DFT results

La8O8Te3S (P4/mmm, no. 123); DFT-PBEsol; density 6.534 g/cm³; mean distance to the nearest neighbour 2.583 Å; lattice constant a 5.721 Å; lattice constant c 12.84 Å; mean distance from the La site to its 4 nearest neighbours 2.356 Å
Ge3Sn6C (R3m, no. 160); DFT-r2SCAN; density 5.693 g/cm³; mean distance to the nearest neighbour 2.506 Å; lattice constant a 4.249 Å; lattice constant c 52.74 Å; mean distance from the Sn site to its first shell of neighbours 2.648 Å